one-shot HSE06 on r²SCAN+rVV10 orbitals and geometries predicts that a polar o-phase (Pca21) ZrO$_2$ (001) film with 6 layers of metal ions and vacuum on both sides (2 extra F⁻ on the positive face and 2 F in place of O on the negative per 27 Å² cell, polar c-axis, faces named by the as-cut polarization direction) (remark: not checked against measurements; the film left that phase as it relaxed, and what it became depends on the search) has a surface excess energy per unit area, averaged over the top and bottom surfaces and referenced to the crystal and free HF and H$_2$O at 0 K of -0.304 J m⁻² and an energy with respect to the bulk monoclinic (P21/c) phase and isolated HF and H$_2$O molecules at 0 K of -22.0 meV per cation.
r²SCAN+rVV10 predicts that a slab model of the tetragonal HfO$_2$ (100) surface (P42/nmc, free-standing, 8 cation layers) (+3% biaxially strained bare slab, indexed to a 3.6 × 3.6 × 5.2 Å cell) (remark: not checked against measurements; the film left that phase as it relaxed, and what it became depends on the search) has a (E$_{slab}$ − N·E$_{bulk}$)/(2A), with E$_{bulk}$ at the same strain as the slab of 1.637 J m⁻², an energy relative to the unstrained bulk monoclinic (P21/c) phase of 678.3 meV per cation and a magnitude of the vacuum-level step across the film of 0.00 eV.